Computed values

With r²SCAN+rVV10, we obtain for Rb3CePu2S6 (C2/m) a mean Bader charge (Rb) of 0.80 e, a mean Bader charge (Ce) of 1.87 e, a mean Bader charge (Pu) of 1.84 e and a mean Bader charge (S) of -1.32 e.
With r2SCAN meta-GGA, we obtain for Ir2CuGa2 (P4/mbm) a mean Bader charge (Ir) of -0.90 e, a mean Bader charge (Cu) of 0.28 e and a mean Bader charge (Ga) of 0.76 e.
Calculations on Mg2Ag3Sn (P2/m) with r2SCAN meta-GGA yield a mean Bader charge (Mg) of 1.57 e, a mean Bader charge (Ag) of -0.99 e and a mean Bader charge (Sn) of -0.15 e.
With r²SCAN+U+rVV10, we obtain for KMn5Cl12 (P2_1/m) a mean Bader charge (K) of 0.84 e, a mean Bader charge (Mn) of 1.48 e and a mean Bader charge (Cl) of -0.69 e.
Calculations on Ru2O5 (C2/m) with r2SCAN meta-GGA yield a mean Bader charge (Ru) of 2.12 e and a mean Bader charge (O) of -0.85 e.
Calculations on La3IrGe3 (C2/m) with r2SCAN meta-GGA yield a mean Bader charge (La) of 1.37 e, a mean Bader charge (Ir) of -1.45 e and a mean Bader charge (Ge) of -0.88 e.
With r²SCAN+rVV10, we obtain for UOBr2 (Cm) a mean Bader charge (U) of 2.42 e, a mean Bader charge (O) of -1.24 e and a mean Bader charge (Br) of -0.59 e.
Calculations on AuSiAs (C2) with r2SCAN meta-GGA yield a mean Bader charge (Au) of -0.68 e, a mean Bader charge (Si) of 0.96 e and a mean Bader charge (As) of -0.27 e.
Calculations on Tl2Cr2O7 (P-1) with r2SCAN meta-GGA yield a mean Bader charge (Tl) of 0.91 e, a mean Bader charge (Cr) of 2.16 e and a mean Bader charge (O) of -0.88 e.
With r2SCAN meta-GGA, we obtain for W2Ga5 (P4/mbm) a mean Bader charge (W) of 0.07 e and a mean Bader charge (Ga) of -0.03 e.
With r2SCAN meta-GGA, we obtain for Sr2RhIrGa4 (Amm2) a mean Bader charge (Sr) of 1.37 e, a mean Bader charge (Rh) of -1.22 e, a mean Bader charge (Ir) of -1.56 e and a mean Bader charge (Ga) of 0.01 e.
With r²SCAN+U, we obtain for MnGeO3 (Pmma) a mean Bader charge (Mn) of 1.49 e, a mean Bader charge (Ge) of 2.52 e and a mean Bader charge (O) of -1.33 e.
With r2SCAN meta-GGA, we obtain for Y8CuAl3 (P6_3mc) a mean Bader charge (Y) of 1.23 e, a mean Bader charge (Cu) of -2.64 e and a mean Bader charge (Al) of -2.40 e.
With r²SCAN+rVV10, we obtain for CsRbBe2As2 (Cm) a mean Bader charge (Cs) of 0.72 e, a mean Bader charge (Rb) of 0.78 e, a mean Bader charge (Be) of 1.56 e and a mean Bader charge (As) of -2.31 e.
Calculations on ScZr6Fe2 (C2/m) with r2SCAN meta-GGA yield a mean Bader charge (Sc) of 1.33 e, a mean Bader charge (Zr) of 0.37 e and a mean Bader charge (Fe) of -1.79 e.
Calculations on Tm4O4(BO3)Cl (P2_1/c) with r2SCAN meta-GGA yield a mean Bader charge (Tm) of 2.21 e, a mean Bader charge (B) of 2.42 e, a mean Bader charge (O) of -1.49 e and a mean Bader charge (Cl) of -0.80 e.
Calculations on CoRhSi (P4/nmm) with r2SCAN meta-GGA yield a mean Bader charge (Co) of -0.01 e, a mean Bader charge (Rh) of -0.56 e and a mean Bader charge (Si) of 0.56 e.
With r²SCAN+U, we obtain for CoV2O6 (P2_1/c) a mean Bader charge (Co) of 1.50 e, a mean Bader charge (V) of 2.35 e and a mean Bader charge (O) of -1.03 e.
With r²SCAN+rVV10, we obtain for GeAsTe2 (Pmmm) a mean Bader charge (Ge) of 0.37 e, a mean Bader charge (As) of -0.05 e and a mean Bader charge (Te) of -0.16 e.
Calculations on Zr6Fe2Ga (Immm) with r2SCAN meta-GGA yield a mean Bader charge (Zr) of 0.88 e, a mean Bader charge (Fe) of -1.85 e and a mean Bader charge (Ga) of -1.57 e.
Calculations on ZrNi5Zn7 (Imm2) with r2SCAN meta-GGA yield a mean Bader charge (Zr) of 1.62 e, a mean Bader charge (Ni) of -0.40 e and a mean Bader charge (Zn) of 0.06 e.
With r2SCAN meta-GGA, we obtain for La5CO4 (Immm) a mean Bader charge (La) of 1.59 e, a mean Bader charge (C) of -2.02 e and a mean Bader charge (O) of -1.48 e.
Calculations on ScMg3Ir8 (P3m1) with r2SCAN meta-GGA yield a mean Bader charge (Sc) of 1.71 e, a mean Bader charge (Mg) of 1.65 e and a mean Bader charge (Ir) of -0.83 e.
Calculations on Cs2SrEuSb2 (P-4m2) with r²SCAN+rVV10 yield a mean Bader charge (Cs) of 0.69 e, a mean Bader charge (Sr) of 1.34 e, a mean Bader charge (Eu) of 1.21 e and a mean Bader charge (Sb) of -1.97 e.
With r²SCAN+U, we obtain for Dy2Co(SO4)2(TeO3)2 (P-1) a mean Bader charge (Dy) of 2.32 e, a mean Bader charge (Co) of 1.45 e, a mean Bader charge (Te) of 2.41 e, a mean Bader charge (S) of 4.10 e and a mean Bader charge (O) of -1.36 e.
Calculations on YMg5Ni (Cmcm) with r2SCAN meta-GGA yield a mean Bader charge (Y) of 1.39 e, a mean Bader charge (Mg) of 0.49 e and a mean Bader charge (Ni) of -3.82 e.
Calculations on K2AgGeBr6 (P2_1/c) with r²SCAN+rVV10 yield a mean Bader charge (K) of 0.86 e, a mean Bader charge (Ag) of 0.57 e, a mean Bader charge (Ge) of 1.13 e and a mean Bader charge (Br) of -0.57 e.
Calculations on Ag3CrF7 (Cmmm) with r²SCAN+U yield a mean Bader charge (Ag) of 0.98 e, a mean Bader charge (Cr) of 2.08 e and a mean Bader charge (F) of -0.72 e.
Calculations on Mg4Pt2Ga3 (C2/m) with r2SCAN meta-GGA yield a mean Bader charge (Mg) of 1.56 e, a mean Bader charge (Pt) of -2.41 e and a mean Bader charge (Ga) of -0.47 e.
Calculations on ScZr2Co3 (P-3m1) with r2SCAN meta-GGA yield a mean Bader charge (Sc) of 1.47 e, a mean Bader charge (Zr) of 1.35 e and a mean Bader charge (Co) of -1.39 e.
With r2SCAN meta-GGA, we obtain for Nb14WRh (Cmmm) a mean Bader charge (Nb) of 0.17 e, a mean Bader charge (W) of -0.88 e and a mean Bader charge (Rh) of -1.43 e.
With r2SCAN meta-GGA, we obtain for Ba2Zn2Sn3 (Cmcm) a mean Bader charge (Ba) of 1.19 e, a mean Bader charge (Zn) of -0.08 e and a mean Bader charge (Sn) of -0.74 e.